Crystal & Symmetry & Case & Theory & Remark & Result \\
\hline
MoTaSi$_{2}$ & Pmm2 & - & PET-MAD-S 1.6 (machine-learned potential) & doubtful: it relaxed to a cell whose proportions differ from the given one's by over 8% & energy of formation -0.23 eV/atom \\
Ga$_{5}$InP$_{5}$Sb & P3m1 & -1.2% biaxial strain in the (0001) plane & r²SCAN & - & strain normal to the (0001) plane 0.451 % \\
Mn$_{2}$As$_{3}$P$_{5}$ & P1 & - & GAM & - & energy of formation 0.15 eV/atom \\
CsBr$_{2}$ & C2/m & - & r²SCAN & - & density 3.579 g/cm³; mean distance to the nearest neighbour 3.018 Å; lattice constant a 6.999 Å; lattice constant b 6.998 Å; lattice constant c 11.62 Å; β of the conventional cell 107.3 ° \\
HfSSe & P3m1 & +2% biaxial strain in the (0001) plane & HSE12s & - & calculated band gap 1.36 eV \\
CaPb3Te2Br4 & Pm & - & r²SCAN & - & hole mass (harmonic mean over directions) 2.141 m_e \\
Al$_{3}$Ge & Fm$\bar{3}$m & - & HSE & - & volume 17.4 Å³/atom \\
La$_{2}$SrO$_{2}$F$_{4}$ & I4/mmm & - & r2SCAN+D3(BJ) & - & mean electron mass 0.75 m_e \\